Simulation summary

We ran PBE0-D3(BJ)//ωB97X-D3(BJ) on the gas-phase EI fragmentation CHI + e⁻ → [CH]⁺ + I + 2e⁻ (remark: a ground state's spin is unsure) and found that its thermodynamic energy threshold E_thr at 0 K is 13.79 eV. When the gas-phase dissociative ionization e⁻ + SnMe3(dmp) → SnMe3 + dmp⁺ (rearranged) + 2 e⁻ (dmp: 3-dimethylaminopropyl) is calculated with r2SCAN-D4//ωB97X-D3(BJ) (remark: not checked against measurements), the thermodynamic energy threshold E_thr at 0 K is 7.74 eV. When the gas-phase dissociative electron attachment e⁻ + SiMe2(NiPr2) → SiMe(NiPr2)⁻ + CH3 is calculated with PBE0-D3(BJ)//ωB97X-D3(BJ) (remark: not checked against measurements), the thermodynamic energy threshold E_thr at 0 K is 2.22 eV. We ran PBE0-D3(BJ)//ωB97X-D3(BJ) on the gas-phase dissociative ionization e⁻ + MoCpBr2 → MoBr2 + Cp⁺ + 2 e⁻ (remark: not checked against measurements) and found that its thermodynamic energy threshold E_thr at 0 K is 12.04 eV.